DFT results

[DFT (PBEsol)] WRhNi₂ (P4/mmm): average volume per atom = 12.4 Å3/atom
[WC] SrPdFeAs₂ (F222), +2.4% uniaxial strain along [001]: net spin moment = 0.00 μ_B/atom
[WC] PdCuGa₂ (P4/mmm): average volume per atom = 13.9 Å3/atom
[DFT (r2SCAN)] BaHOBr (P6₃mc): theoretical lowest direct bandgap = 5.148 eV
[rVV10] V₃HfSSe₇ (Cm): net spin moment = 0.27 μ_B/atom
[MS1] TaSn3Se8 (P3m1) (remark: doubtful: it includes the strain energy of another functional's geometry): enthalpy of formation = -0.39 eV atom⁻¹
[BEEF-vdW] NaCaLuH₆ (P6̄), +0.8% biaxial strain in the (11-20) plane (remark: doubtful): directionally averaged hole effective mass (harmonic mean) = 1.542 m_0
[r²SCAN+rVV10] NbWMoS₆ (P3m1): K_0 = 58 GPa
[DFT (r2SCAN)] Ag₂HgPbS₂Te₂ (Aem2): reflectance at 589 nm = 27.56 %, extinction coefficient at 589 nm = 1.144, refractive index at a wavelength of 193 nm = 1.647, extinction coefficient at 193 nm = 1.736
[MACE-MPA-0 (machine-learned potential)] In₄N₂AsSb (P3m1): C44 = 9.54 GPa, ν (Hill average) = 0.398, v_L (polycrystal) = 3.513 km s⁻¹, transverse sound velocity v_t of the polycrystalline aggregate = 1.445 km s⁻¹, elastic Debye temperature θ_D = 170.1 K
[evGW0@PBEsol] Pb2Ga2O5 (Immm), on the lattice of Pb2Al2O5: theoretical lowest direct bandgap = 3.696 eV
[GFN1-xTB (tight binding)] SbGa₃P₂As₂ (Cm): lowest Γ-point phonon frequency excluding acoustic modes (imaginary reported as negative) = 43.27 cm⁻¹